DFT results

PBEsol gives the solute W on the (111) surface of cubic rhodium metal in Fm-3m (W substituting for an edge Rh atom of the close-packed B-type step (triangular microfacet) on unreconstructed vicinal (332), terrace width 12.3 Å, one W per 8.0 Å of step) a height above the unrelaxed step edge of -0.17 Å, an offset from the unrelaxed step edge towards the lower terrace of -0.16 Å and a shortest W-Rh distance of 2.45 Å.
PBEsol predicts that the solute Ag on the (110) surface of cubic tungsten in Im-3m (stepped (5 4 -1) surface without reconstruction, 11.6 Å terraces, steps parallel to [1-11], one first-layer W at the bottom of the step replaced by Ag every 8.2 Å along the step) has a height above the unrelaxed step edge of -1.79 Å, an offset from the unrelaxed step edge towards the lower terrace of 1.58 Å and a shortest Ag-W distance of 2.69 Å.